Ta(NMe2)5 adsorbed on hydroxylated α-Al2O3(0001), with 15.3 bridging OH per nm², coverage 0.73 per nm², intact by r2SCAN+rVV10 => deformation energy of the surface 0.00 eV, deformation energy of the adsorbate 0.03 eV, interaction energy of the deformed adsorbate and surface -0.91 eV, nonlocal dispersion term of the adsorption energy -0.66 eV
bare (110)-oriented molybdenum surface, surface Mo atom (bonded to 10 Mo, and to 2 F of the adsorbate; 0.1 Å above the adsorbate-free surface's top heavy atom) beside reacted hexafluorobutadiene (split into C4F4 (on Mo) and 2 × F (on Mo)), coverage 0.89 per nm² by RPBE ΔSCF on r2SCAN+rVV10 geometries (remark: its lab check passed, but had no case like this; other products may be lower) => core-level Mo 3d5/2 binding energy (from the Fermi level, calibrated to one measured line) 228.04 eV, core-level Mo 3d5/2 binding-energy shift (relative to the substrate's own line) 0.14 eV
SnF(NH<sub>2</sub>)<sub>2</sub>⁻ + NH<sub>2</sub> channel of dissociative attachment to SnF(NH<sub>2</sub>)<sub>3</sub> in the gas phase by CCSD(T)//ωB97X-D3(BJ) (remark: not checked against measurements) => thermochemical threshold energy at 0 K 0.56 eV
amorphous Si<sub>3</sub>N<sub>4</sub> with 4.3×10¹⁴ cm⁻² NH<sub>2</sub> and 4.3×10¹⁴ cm⁻² NH, reaction N-H* + MoOF4 → N-MoOF3* + HF at a full inhibitor layer of acetylacetone (enol) (bound by Hacac + NH2* → C5H7O2* + NH3; 3.4 per nm²), less one molecule per cell,, 1.16 nm² cell, gas at 10 Pa by transition-state theory on rev-vdW-DF2//r2SCAN+rVV10 (remark: not checked against measurements; its edge-sharing tetrahedra may be unusually reactive; one patch of a glass that a learned potential made; the slab has a lower form; with estimated vibrations) => log10 of the net rate per site in s⁻¹, ignoring competing reactions (250 °C) -7.5, log10 of the net rate per site in s⁻¹, ignoring competing reactions (400 °C) -5.9, log10 of the net rate per site in s⁻¹, ignoring competing reactions (550 °C) -4.9
P at the (11-22)[1-100] symmetric tilt grain boundary in hcp Ru, 1.06 solute atoms per nm² by RPBE (remark: the same calculation in r2SCAN missed its lab check) => segregation energy from its most stable site in bulk Ru (negative if bound) (most stable site) -0.61 eV
otherwise clean (2×1)-Si(001) with a lone C atom right below the active site, reaction Cl* + H* → HCl(g) (recombinative desorption) at the two atoms of one dimer (Si-Cl and Si-H), 2.36 nm² cell by rev-vdW-DF2//r2SCAN+rVV10 (remark: not checked against measurements) => reaction energy (to the separated products) 2.86 eV
CaCu5-type Cu<sub>5</sub>Y, (10-10) top surface, current along [0001], single crystal with fully diffuse surfaces by r2SCAN + a Boltzmann size-effect model (remark: not checked against measurements; its bulk resistivity comes from a calculation that missed its lab check) => square-wire resistivity at 295 K (5 nm wide) 13.6 μΩ cm, square-wire resistivity at 295 K (10 nm wide) 9.41 μΩ cm, square-wire resistivity at 295 K (20 nm wide) 7.31 μΩ cm
gas-phase fragmentation of SeOF⁺ to F⁺ and neutral SeO by ωB97M-V//ωB97X-D3(BJ) (remark: not checked against measurements) => dissociation energy at 0 K 10.96 eV
amorphous In-Zn mixed oxide with a molar In-to-Zn ratio of 1:2, O atom (bonded to 2 In and 2 Zn; 2.39 Å from the defect) at interstitial H (charge -1; as H on metal; nearest metals Zn at 1.7 Å, Zn at 1.7 Å, Zn at 1.8 Å, Zn at 2.8 Å and In at 3.2 Å) by r2SCAN meta-GGA (remark: not checked against measurements; a learned potential made the glass; it may ionize in a larger cell; usually not the lowest form at this charge; without the cell's charged background, about 0.2 eV higher per unit of positive charge; with the core hole its sign may differ) => initial-state O 1s binding-energy shift (relative to its element's mean in the defect-free film) -0.31 eV, initial-state O 1s binding-energy shift (relative to the same atom without the defect) -0.25 eV
O interstitial in amorphous In-Zn-O (In:Zn = 1:3), at a site where it rests at charge 0 as a peroxide ion, with O bonded to Zn at 2.08 Å, In at 2.27 Å, and O bonded to Zn at 2.02 Å, Zn at 2.02 Å, Zn at 2.05 Å, Fermi level at the conduction band minimum, against ½O2 by DD-PBE0 (remark: a learned potential made the glass; not checked against measurements, and a related check on crystals missed; one site in one model; includes a lasting rearrangement of the glass) => formation energy (charge -2) -0.85 eV
hexagonal gallium mononitride, Mn incorporated on the Ga sublattice (Mn<sub>Ga</sub>), charge +2, spin 1, about C3v symmetry, nucleus: N with 1 Mn at 1.81 Å and 3 Ga at 2.04 Å, 1.81 Å from the atom with the most spin, mean of 4 alike by HSE06 hybrid DFT => principal ¹⁴N hyperfine value (smallest in size) -0.71 MHz, principal ¹⁴N hyperfine value (middle in size) -0.88 MHz, principal ¹⁴N hyperfine value (largest in size) -8.39 MHz, core-polarization part of the isotropic ¹⁴N hyperfine coupling 2.41 MHz
amorphous In-Ga mixed oxide with a molar In-to-Ga ratio of 3:1, Ga atom (bonded to 4 O; 3.66 Å from the defect) at interstitial H (charge -1; as a hydroxyl; nearest metals In at 2.7 Å, In at 2.7 Å, In at 2.7 Å, Ga at 2.8 Å and In at 3.2 Å) by HSE06 on r2SCAN geometries (remark: such values missed their lab check; a learned potential made the glass; metals trap two of the electrons, and in HSE06 such forms are almost never as stable as charge +1; includes a lasting rearrangement of the glass) => quadrupole coupling C_Q of ⁷¹Ga -18.0 MHz